First-principles data

Task: estimate the r2SCAN meta-GGA result for Zr2TaPb3O9 (P-3m1, trigonal).
Answer: volume per atom 14 Å³ per atom